Calculated properties

hafnon (HfSiO<sub>4</sub>), vacancy–vacancy defect pair (VO–VO), charge +1, spin 1/2, about C2v symmetry, nucleus: Hf with 7 O at 2.03 to 2.25 Å, 3.67 Å from the atom with the most spin, mean of 2 alike by hybrid DFT (HSE06) (remark: hardly checked against measurements for such a metal; the orbital term is left out, and may be large; the isotropic part lacks core polarization) => ¹⁷⁷Hf isotropic hyperfine parameter a<sub>iso</sub> 36.9 MHz, dipolar ¹⁷⁷Hf hyperfine coupling constant T (A∥ = a<sub>iso</sub> + 2T) 4.95 MHz
5-layer stack of WSe2 in AbA BcB CbC BcB CaC stacking, sites lettered from the bottom, anions in capitals by optB86b-vdW (remark: not checked against measurements) => vertical distance between the adjacent surface atomic planes of layers 1 and 2, counted from the bottom 3.198 Å, vertical distance between the adjacent surface atomic planes of layers 2 and 3, counted from the bottom 3.188 Å, vertical distance between the adjacent surface atomic planes of layers 3 and 4, counted from the bottom 3.189 Å, vertical distance between the adjacent surface atomic planes of layers 4 and 5, counted from the bottom 3.200 Å
amorphous oxide with a metal composition of In:Ga:Zn = 1:1:4, O atom (bonded to 1 In and 3 Zn at 1.91 to 2.14 Å), defect-free, quenched sample 4 by r2SCAN with semicore states (remark: such values missed their lab check; a learned potential made the glass) => NQCC C_Q for ¹⁷O -3.60 MHz
Mo(110) (clean surface), N atom (in C2H5N; bonded to 2 C, and to 2 Mo of the surface) of the adsorbed product of the step NMe2* → MeN=CH2* + H* (earlier: NMe2 is adsorbed alone), coverage 0.89 per nm² by r2SCAN ΔSCF on r2SCAN+rVV10 geometries (remark: its lab check passed, but had no case like this; the product may have lower forms) => N 1s binding energy (referenced to the Fermi level, calibrated to one measured line) 398.38 eV
Cs–Os pair (neutral atoms, isolated), lowest electronic state found, classical scattering by the repulsive part of the potential, by centre-of-mass energy by scalar-relativistic MP2 (remark: not checked against measurements) => diffusion cross section at 100 eV 5.76 Å²
Si-H oxidation of SiH<sub>2</sub>F-H by H<sub>2</sub>O<sub>2</sub>(aq), 3 further explicit waters, etchant at 1 mol/L, multistep oxidation by ωB97M-V/SMD//B3LYP-D4 (remark: this method missed its lab check) => ΔG‡(25 °C, largest rise from reactants or any earlier minimum) 101.3 kJ/mol, lg(k/s⁻¹) per bond from Eyring theory at 25 °C and c(etchant) = 1 mol/L -4.9, per-bond log_10(k<sub>TST</sub>/L mol⁻¹ s⁻¹) at 25 °C in the dilute limit -4.9
Si0.5Ge0.5(100)-(2×1), with one H on each dimer atom, after replacing 6.5 H per nm² by F, removal of one surface atom as SiF4(g), 1.23 nm² cell by r2SCAN+rVV10 (remark: not checked against measurements; a rebuilt layer, which a real surface needn't reach; an upper bound; one random arrangement of the alloy) => E<sub>rem</sub>, lowest value among the sites found, any ligands sourced from the surface 1.75 eV
(2×1) phase of H-covered Ge(001), neutral As atom on Ge's site, 1.28 nm² cell by r2SCAN+rVV10 (remark: this method missed its lab check) => E<sub>seg</sub>(9→1), top layer, negative = favourable 0.07 eV, layer-9-to-layer-2 segregation energy, negative values favour segregation -0.17 eV, third-layer segregation energy between the dimer rows, referenced to the ninth layer, negative if favourable -0.01 eV, ΔE<sub>seg</sub> (L9 → L3, sub-dimer-row site), <0 favourable -0.16 eV, segregation energy to the 4th atomic layer from the 9th, between the dimer rows (negative = energetically favored) -0.02 eV, ΔE<sub>seg</sub> (L9 → L4, sub-dimer-row site), <0 favourable -0.07 eV
monoclinic HfO<sub>2</sub>(-111) hydroxylated to 2.3 OH/nm² at terminal sites and 2.3 OH/nm² at bridging sites, reaction O-H* + Hf(NMe2)4 → O-Hf(NMe2)3* + HNMe2 (Hf(NMe2)4 = tetrakis(dimethylamido)hafnium), 1.31 nm² cell by HSE06-D3(BJ)//r2SCAN+rVV10 (remark: r2SCAN+rVV10 missed its lab check on barriers) => surface reaction barrier starting from the adsorbed state 0.27 eV, E<sub>TS</sub> relative to the separated reactants -2.88 eV
the gas-phase reaction Zr(N(CH3)2)4 + SiH3OH → Zr(N(CH3)2)3(OSiH3) + HN(CH3)2, second reactant: a molecular model of a lone silanol, in its smallest model; surface modeled: silica by ωB97X-D3(BJ) => molar reaction entropy Δ<sub>r</sub>S at T = 298 K and p = 1 bar 12.2 J/(mol K), zero-point energy correction to the reaction enthalpy 6.8 kJ/mol
amorphous In-Ga oxide (In:Ga = 1:2), Ga atom (neighbours O at 1.80, 1.84, 1.99 and 2.05 Å; H at 1.68 Å; nearest metal Ga at 2.79 Å; 1.68 Å from the defect) at an O vacancy holding one H (charge -1; as H on metal; the missing O was bonded to 4 Ga; nearest metals Ga at 1.7 Å, Ga at 2.0 Å, Ga at 2.2 Å, Ga at 2.2 Å and Ga at 3.3 Å) by DFT (r2SCAN) (remark: not checked against measurements; a learned potential made the glass; it may ionize in a larger cell; metals trap two of the electrons, and in HSE06 such forms are almost never as stable as charge +1; without the cell's charged background, about 0.2 eV higher per unit of positive charge; with the core hole its sign may differ) => Ga 1s binding energy shift without final-state effects, relative to the Ga average in the defect-free film 0.25 eV, initial-state chemical shift of the Ga 1s XPS binding energy from the same atom's defect-free value 0.30 eV
wurtzite AlN with 8.33% Sc on the cation sublattice, (0001) film at -3% biaxial strain, one quasi-random Al44Sc4N48 cell, single domain by DFT (PBEsol) (remark: not checked against measurements) => elastic stiffness coefficient c11 (Voigt notation) 396 GPa, elastic stiffness coefficient c12 (Voigt notation) 176 GPa, elastic stiffness coefficient c13 (Voigt notation) 123 GPa, elastic stiffness coefficient c33 (Voigt notation) 389 GPa, elastic stiffness coefficient c44 (Voigt notation) 89 GPa
wurtzite ZnO with 25% Be on the cation sublattice, (0001) film at +3% biaxial strain, one quasi-random Zn36Be12O48 cell, single domain by DFT (r2SCAN) (remark: not checked against measurements) => e33 piezoelectric coefficient 1.69 C m⁻², e31 piezoelectric coefficient -0.30 C m⁻², e15 piezoelectric coefficient -0.21 C m⁻², thin-film piezoelectric stress constant e31,f (clamped) -1.19 C m⁻²
H-terminated Ge(110) except at the reaction site, reaction Sb(CH3)3(g) → Sb(CH3)2* + CH3* (dissociative adsorption) at two bonded surface atoms (bare Ge and bare Ge), 1.36 nm² cell by HSE06-D3(BJ)//r2SCAN+rVV10 (remark: not checked against measurements) => binding energy before reaction (negative if bound) -1.44 eV, overall reaction energy, from the separated reactants to the product -2.46 eV
LiSnS2 (space group R-3m), r2SCAN structure by LAK + Boltzmann transport with a constant mean free path (remark: the same calculation in r2SCAN missed its lab check; the lattice has imaginary phonons at 295 K in one or more functionals; the mean Hall coefficient's sign depends on the scattering that is assumed) => ordinary R<sub>H</sub> (B ∥ a, B → 0, 295 K) 1.84 ×10⁻¹⁰ m³/C, ordinary Hall resistivity per unit field ρ<sub>H</sub>/B at 295 K for weak B along c (negative for electron-like conduction) -2.82 ×10⁻¹⁰ m³/C, direction-averaged ordinary low-field Hall coefficient R<sub>H</sub> at 295 K (negative for electrons) 0.290 ×10⁻¹⁰ m³/C
an intermediate of the gas-phase silylation Pt(CH3)2(cod) + Si2H6 → Pt(SiH3)(CH3)(cod) + SiH3CH3, singlet, whose only reacting bonds are the old Pt-C and the new Pt-Si; cod: 1,5-cyclooctadiene by ωB97X-D3(BJ) => entropy relative to the separated reactants at 298 K and 1 bar -190.2 J/(mol K), r(Pt–Si) for the extra bond linking the two reactants 2.33 Å, order of the additional platinum-silicon bond between the two reacting species from Mayer analysis 0.86, overall charge on the first reactant's atoms by Hirshfeld (stockholder) partitioning 0.25 e
gaseous 4-FC6H4NH2, name: 4-fluoroaniline by CCSD(T)//ωB97X-D3(BJ) => vertical IE 8.12 eV, adiabatic ionization energy (AIE) 7.74 eV
amorphous oxide of Ga and Zn in the atomic ratio 1:1, Ga atom (neighbours O at 1.84, 1.84, 1.84 and 1.86 Å; nearest metal Zn at 3.08 Å; 4.78 Å from the defect) at an O vacancy holding two H (charge +1; as H2; the missing O was bonded to 2 Ga and 2 Zn; nearest metals Ga at 1.9 Å, Zn at 2.4 Å, Zn at 3.0 Å, Zn at 3.0 Å and Ga at 3.1 Å) by HSE06 on r2SCAN geometries (remark: a learned potential made the glass; this form is never the stable one in HSE06) => integrated s spin density within the atom's PAW sphere 0.013 electrons, p-projected spin density integrated over the atomic PAW sphere 0.010 electrons, l = 2 spin population in the atom's PAW augmentation sphere 0.001 electrons
one Pd atom on free-standing monolayer h-BN with a single B vacancy, where it lands, in a periodic sheet of 71 atoms by HSE06+rVV10 on r2SCAN+rVV10 geometries => highest occupied eigenvalue aligned to the electrostatic vacuum potential on the atom's side -5.36 eV, lowest unoccupied eigenvalue aligned to the electrostatic vacuum potential on the atom's side -3.70 eV
reaction Rh(acac)(cod)(g) + 41/6 Zn(C2H5)2(g) → Rh(s) + 41/6 Zn(g) + CH2CO(g) + 56/3 C2H4(g) + CO(g) + 16/3 H2(g), acac: acetylacetonate, cod: 1,5-cyclooctadiene by CCSD(T) with measured sublimation enthalpies => heat of reaction at 298 K (ΔH) 18.58 eV
Ga–Br pair (neutral atoms, isolated), lowest electronic state found, classical scattering by the repulsive part of the potential, by centre-of-mass energy by scalar-relativistic r2SCAN (remark: not checked against measurements) => diffusion cross section at 100 eV 3.92 Å², diffusion cross section at 300 eV 2.43 Å², diffusion cross section at 1000 eV 1.37 Å², diffusion cross section at 3000 eV 0.708 Å²
amorphous oxide of In and Ga in the atomic ratio 2:1, Ga atom (bonded to 4 O; 3.48 Å from the defect) at an O vacancy (charge +2; the missing O was bonded to 1 In and 2 Ga; nearest metals Ga at 2.3 Å, Ga at 2.4 Å, In at 2.4 Å, Ga at 3.1 Å and Ga at 3.1 Å) by DFT (r2SCAN) (remark: such values missed their lab check; a learned potential made the glass; the structure isn't a minimum in HSE06; includes a lasting rearrangement of the glass) => ⁷¹Ga quadrupole coupling C_Q (eQV_zz/h) 18.6 MHz, quadrupolar asymmetry parameter η<sub>Q</sub> 0.40
CFBr<sub>2</sub> → CFBr + Br (gas phase) by B2GP-PLYP-D3(BJ)//ωB97X-D3(BJ) (remark: not checked against measurements) => dissociation energy at 0 K 1.97 eV
reaction H2* → 2 H* on Si-terminated MnP-type RhSi(011) (axes b < a < c) by rev-vdW-DF2 (remark: not checked against measurements) => ΔE<sub>rxn</sub> (species adsorbed separately) -0.52 eV